Calculated properties

Compound & Space group & Case & Theory & Computed band gap [eV] \\
\hline
BaPt$_2$Au$_3$ & P6/mmm & - & GGA-PBEsol & 0.00 \\
Sc2Ni3Si & P63/mmc & - & HSE & 0.00 \\
MgSc$_2$Ge$_2$ & P4/mbm & (101) surface, slab thickness = 12.0 Å & r²SCAN & 0.00 \\
ordered HgSe$_{0.5}$Te$_{0.5}$ & P$\bar{4}$m2 & (100) surface, slab thickness = 15.7 Å & HISS+SOC & 0.71 \\
MoAl$_4$ & I4/m & (001) surface, slab thickness = 10.5 Å & r²SCAN & 0.00 \\
LaPo & Fm$\bar{3}$m & - & LAK & 0.00 \\
RbBrF6 & R-3m & - & r²SCAN & 4.18 \\
CaLi$_4$As$_2$ & C2/m & - & GGA-PBEsol & 0.86 \\